PBEsol ΔSCF on r2SCAN+rVV10 geometries predicts that a surface Mo atom (bonded to 10 Mo, and to Si of the adsorbate; level with the adsorbate-free surface's top heavy atom) beside intact adsorbed SiCl2 on clean Mo(110) surface (surface concentration Γ = 0.89 nm⁻²) (remark: its lab check passed, but had no case like this; at best metastable, as a reacted form is lower) has a Mo 3d5/2 binding energy (referenced to the Fermi level, calibrated to one measured line) of 227.61 eV and a XPS chemical shift of Mo 3d5/2 from the substrate component of -0.29 eV.
r2SCAN ΔSCF on r2SCAN+rVV10 geometries predicts that a Mo atom (bonded to 6 C) of intact adsorbed Mo(CO)6 on fluorinated (001) surface of monoclinic HfO2 with a bridging F coverage of 7.6 nm⁻² (surface concentration Γ = 0.95 nm⁻²) (remark: its lab check passed, but had no case like this; one of several forms of this termination; the surface is metastable, as it has a lower form; its calibration, in a metal, may not carry over; less sure for a transition metal in a compound) has a Mo 3d5/2 binding energy (referenced to the vacuum level of the adsorbate-free surface, calibrated to one measured line) of 234.97 eV.
r2SCAN ΔSCF gives a Mo atom (bonded to 2 O at 2.06 to 2.09 Å and 9 Mo at 2.64 to 3.48 Å; bonded to the added O; in the electrode's outer plane) at interstitial O (1.5 Å outside the electrode's outer plane) in a stack of sandwich of m-phase HfO2(010) between molybdenum (110) slabs (oxygen content raised by 5.6 atoms per nm²) (remark: atoms' shifts narrowly missed their lab check; one small model of the interface) a Mo 3d5/2 BE (vs. E_F, calibrated to one measured line) of 228.27 eV and a Mo 3d core-level shift (CLS) referenced to the mean binding energy within the electrode in the absence of the defect of 0.13 eV.